DFT results

1. LaZn11 (space group No. 141): DFT (r2SCAN) electrons per atom (filled shells, La 5d) 3.3, band centre from the Fermi level (filled shells, La 5d) -2.51 eV, electrons per atom (filled shells, La 4f) 0.2, band centre from the Fermi level (filled shells, La 4f) -1.73 eV, electrons per atom (filled shells, Zn 3d) 10, band centre from the Fermi level (filled shells, Zn 3d) -7.97 eV
2. SrMg4In15 (space group No. 123): DFT (r2SCAN) electrons per atom (filled shells, In 5s) 1.3, band centre from the Fermi level (filled shells, In 5s) -4.96 eV, electrons per atom (filled shells, In 5p) 2.1, band centre from the Fermi level (filled shells, In 5p) -3.26 eV
3. SrAgZn11 (space group No. 12): DFT (r2SCAN) electrons per atom (filled shells, Ag 4d) 9.8, band centre from the Fermi level (filled shells, Ag 4d) -5.54 eV, electrons per atom (filled shells, Zn 3d) 10, band centre from the Fermi level (filled shells, Zn 3d) -7.61 eV
4. Ba2Ca3Si4 (space group No. 12): DFT (r2SCAN) electrons per atom (filled shells, Ba 5p) 6.0, band centre from the Fermi level (filled shells, Ba 5p) -13.85 eV, electrons per atom (filled shells, Si 3p) 3.8, band centre from the Fermi level (filled shells, Si 3p) -1.98 eV
5. C13H15NO4 (space group No. 2): r²SCAN+rVV10 electrons per atom (filled shells, N 2p) 3.5, band centre from the valence band top (filled shells, N 2p) -3.33 eV
6. K2NpPuBr8 (space group No. 2): r²SCAN+U electrons per atom (filled shells, Pu 5f) 5.3, band centre from the valence band top (filled shells, Pu 5f) -1.02 eV, electrons per atom (filled shells, Br 4p) 5.4, band centre from the valence band top (filled shells, Br 4p) -2.25 eV
7. Ca2PtSn2 (space group No. 12): DFT (r2SCAN) electrons per atom (filled shells, Pt 5d) 9.2, band centre from the Fermi level (filled shells, Pt 5d) -3.24 eV, electrons per atom (filled shells, Sn 5s) 1.6, band centre from the Fermi level (filled shells, Sn 5s) -7.35 eV, electrons per atom (filled shells, Sn 5p) 3.4, band centre from the Fermi level (filled shells, Sn 5p) -2.30 eV
8. C4H14Cl2N2 (space group No. 14): r²SCAN+rVV10 electrons per atom (filled shells, C 2p) 3.0, band centre from the valence band top (filled shells, C 2p) -4.28 eV, electrons per atom (filled shells, H 1s) 0.6, band centre from the valence band top (filled shells, H 1s) -5.22 eV, electrons per atom (filled shells, N 2p) 3.9, band centre from the valence band top (filled shells, N 2p) -7.07 eV
9. In2ThCl6 (space group No. 14): r²SCAN+rVV10 electrons per atom (filled shells, Cl 3p) 5.3, band centre from the valence band top (filled shells, Cl 3p) -2.51 eV
10. Y6MnSn2 (space group P-62m): DFT (r2SCAN) electrons per atom (filled shells, Y 4d) 2.0, band centre from the Fermi level (filled shells, Y 4d) -1.26 eV, electrons per atom (filled shells, Mn 3d) 5.5, band centre from the Fermi level (filled shells, Mn 3d) -3.11 eV, electrons per atom (filled shells, Sn 5s) 1.4, band centre from the Fermi level (filled shells, Sn 5s) -7.27 eV
11. NiIr (space group No. 12): DFT (r2SCAN) electrons per atom (filled shells, Ni 3d) 8.7, band centre from the Fermi level (filled shells, Ni 3d) -2.16 eV, electrons per atom (filled shells, Ir 5d) 7.9, band centre from the Fermi level (filled shells, Ir 5d) -3.88 eV
12. La12Ga9Ge11 (space group No. 38): DFT (r2SCAN) electrons per atom (filled shells, La 5d) 2.2, band centre from the Fermi level (filled shells, La 5d) -2.16 eV, electrons per atom (filled shells, La 4f) 0.2, band centre from the Fermi level (filled shells, La 4f) -1.49 eV, electrons per atom (filled shells, Ga 4s) 1.1, band centre from the Fermi level (filled shells, Ga 4s) -5.86 eV
13. Eu2MgVO6 (space group No. 12): DFT (r2SCAN) electrons per atom (filled shells, O 2p) 4.9, band centre from the Fermi level (filled shells, O 2p) -3.95 eV
14. La4CoSi (space group No. 2): DFT (r2SCAN) electrons per atom (filled shells, La 5d) 2.2, band centre from the Fermi level (filled shells, La 5d) -1.47 eV, electrons per atom (filled shells, La 4f) 0.2, band centre from the Fermi level (filled shells, La 4f) -1.23 eV, electrons per atom (filled shells, Co 3d) 7.9, band centre from the Fermi level (filled shells, Co 3d) -1.75 eV
15. TlFe(AsO4)2 (space group No. 119): r²SCAN+U electrons per atom (filled shells, As 4s) 0.5, band centre from the valence band top (filled shells, As 4s) -8.32 eV, electrons per atom (filled shells, As 4p) 1.2, band centre from the valence band top (filled shells, As 4p) -4.39 eV, electrons per atom (filled shells, O 2p) 5.0, band centre from the valence band top (filled shells, O 2p) -2.26 eV
16. Mg6ScS8 (space group No. 225): DFT (r2SCAN) electrons per atom (filled shells, Sc 3d) 1.7, electrons per atom (filled shells, S 3p) 5.2, band centre from the Fermi level (filled shells, S 3p) -1.93 eV
17. TaVGe (space group No. 189): DFT (r2SCAN) electrons per atom (filled shells, Ta 5d) 4.1, band centre from the Fermi level (filled shells, Ta 5d) -2.68 eV, electrons per atom (filled shells, V 3d) 4.0, band centre from the Fermi level (filled shells, V 3d) -1.88 eV, electrons per atom (filled shells, Ge 4s) 1.3, band centre from the Fermi level (filled shells, Ge 4s) -10.07 eV
18. Rb2PaW3O12 (space group No. 166): DFT (r2SCAN) electrons per atom (filled shells, Rb 4p) 6.0, band centre from the Fermi level (filled shells, Rb 4p) -12.29 eV, electrons per atom (filled shells, Pa 6d) 1.5, band centre from the Fermi level (filled shells, Pa 6d) -5.82 eV, electrons per atom (filled shells, Pa 5f) 1.5, band centre from the Fermi level (filled shells, Pa 5f) -4.27 eV
19. Y2Ga8Al (space group No. 123): DFT (r2SCAN) electrons per atom (filled shells, Y 4d) 2.4, band centre from the Fermi level (filled shells, Y 4d) -2.93 eV, electrons per atom (filled shells, Ga 4s) 1.1, band centre from the Fermi level (filled shells, Ga 4s) -6.06 eV, electrons per atom (filled shells, Ga 4p) 1.9, band centre from the Fermi level (filled shells, Ga 4p) -3.49 eV
20. GaAlAsP (space group No. 160): DFT (r2SCAN) electrons per atom (filled shells, As 4p) 3.9, band centre from the valence band top (filled shells, As 4p) -2.59 eV, electrons per atom (filled shells, P 3p) 3.8, band centre from the valence band top (filled shells, P 3p) -2.95 eV
21. LiSr2Ge3 (space group No. 70): DFT (r2SCAN) electrons per atom (filled shells, Ge 4s) 1.5, band centre from the Fermi level (filled shells, Ge 4s) -8.46 eV, electrons per atom (filled shells, Ge 4p) 3.5, band centre from the Fermi level (filled shells, Ge 4p) -2.35 eV
22. Sr2IrAu3Sn4 (space group P-4m2): DFT (r2SCAN) electrons per atom (filled shells, Sn 5p) 3.1, band centre from the Fermi level (filled shells, Sn 5p) -3.26 eV
23. BaIr2Al2 (space group P4/nmm): DFT (r2SCAN) electrons per atom (filled shells, Ba 5p) 5.9, band centre from the Fermi level (filled shells, Ba 5p) -12.98 eV, electrons per atom (filled shells, Ir 5d) 8.4, band centre from the Fermi level (filled shells, Ir 5d) -2.48 eV, electrons per atom (filled shells, Al 3p) 2.1, band centre from the Fermi level (filled shells, Al 3p) -3.41 eV
24. Tl3MoF6 (space group No. 166): r²SCAN+U electrons per atom (filled shells, F 2p) 5.6, band centre from the valence band top (filled shells, F 2p) -4.18 eV